orthorhombic Au5Al in Pmmn; HSE06; computed band-gap energy: 0.00 eV
tetragonal ordered Zr0.75Ti0.25O2 in I-42m, (001) plane strained biaxially by -0.8%; rigid-ion Morse (force field); average volume per atom: 11.1 A^3/atom
tetragonal Hf5RhNi4 in P4/mmm; RPA@r2SCAN; E_f: -0.47 eV per atom
orthorhombic Ba4NiNbO8 in Cmmm; HSE06; maximum atom-resolved spin moment: 1.094 μ_B
orthorhombic BeCdZnSe3 in Imm2; PET-OMAD-S (machine-learned potential) (remark: without LO-TO splitting); top zone-centre optical mode: 490 cm⁻¹
ZrSn2S2Se4 in Cm, at 1 GPa; HSE06+D3; computed band-gap energy: 0.96 eV
trigonal Pt2Cu7 in P-31m; PBEsol; elastic tensor component C33: 309.9 GPa; elastic tensor component C44: 55.74 GPa; Voigt-Reuss-Hill Poisson ratio ν_VRH: 0.352; polycrystalline P-wave velocity: 4.727 km s⁻¹; polycrystalline transverse sound velocity: 2.262 km s⁻¹; θ_D^el: 327.6 K
rhombohedral ordered Sn0.125Si0.875 in R-3m, with the lattice vectors of GeSi7; r²SCAN; DOS within ~0.4 eV of E_F: 0.141 states/eV per atom
orthorhombic Ni3AuCu2Sn2 in Amm2, under uniaxial strain of +1% in the [001] direction; r²SCAN; DOS within ~0.2 eV of E_F: 0.531 states/eV per atom; ΔE vs. the undeformed cell: 0.372 meV per atom; uniaxial stress σ (positive in tension): 1.035 GPa
monoclinic Mn2Fe3Co2 in Cm; N12; total magnetic moment per atom: 1.68 μB/atom
trigonal MgZn5Se6 in P3m1; MACE-MPA-0 (machine-learned potential); average volume per atom: 24.3 A^3/atom
B7As3Sb4 in R3, -2.4% biaxial strain in the (0001) plane; mTASK; hole effective mass m_h* harmonically averaged over directions: 0.192 m₀
tetragonal IrSi4O10 in P4/ncc; vdW-DF2; E_f: -2.28 eV per atom
Pb3Sb2O8 in C2/m; r2SCAN+rVV10; hole effective mass m_h* harmonically averaged over directions: 1.381 m₀
GaSbO4 in P2/c; PET-OMAD-S (machine-learned potential); average volume per atom: 10.7 A^3/atom
monoclinic C12H4Cl4S4 in P21/c; HSE06+D3(BJ) (remark: doubtful); hole effective mass m_h* harmonically averaged over directions: 5.057 m₀
tetragonal Ca2CdPt4Ge3 in P-4m2; MACE-MPA-0 (machine-learned potential); average volume per atom: 19.8 A^3/atom
tetragonal CoPt6Sn in P4/mmm, biaxially strained by +2% in the (001) plane, cell otherwise fixed; N12; total magnetic moment per atom: 0.43 μB/atom
hexagonal iron diboride in P6/mmm; vdW-DF2 (remark: doubtful: it relaxed to a cell whose proportions differ from the given one's by over 8%); elastic tensor component C12: 262.6 GPa; elastic tensor component C13: 131.7 GPa; elastic tensor component C33: 217.8 GPa; elastic tensor component C44: 52.97 GPa; maximum atom-resolved spin moment: 0.716 μ_B; Voigt-Reuss-Hill Poisson ratio ν_VRH: 0.348
Ba2ZnSeO6 in Fm-3m, -1.2% uniaxial strain along [001]; HSE06; computed band-gap energy: 1.43 eV
monoclinic BeCdHgSe3 in Cm; GLLB-SC; hole effective mass m_h* harmonically averaged over directions: 0.260 m₀
hexagonal Co2Au2GaSb in P-6m2; AM05 (remark: doubtful: it includes the strain energy of another functional's geometry); E_f: 0.06 eV per atom
monoclinic C7H3F2P in P21/m; r2SCAN+D3(BJ) (remark: doubtful: two programs disagree under rVV10); c lattice constant: 11.46 Å
orthorhombic ScB3N4 in Amm2; r²SCAN; average volume per atom: 8.1 A^3/atom